Calculated properties

According to HSE06, substitutional Sr on the Hf site in hafnium oxide (HfO2) (space group Pca21) (remark: the host may rearrange around Sr_Hf(+2)) has a net magnetic moment of the defect with charge +2 of 2 μB.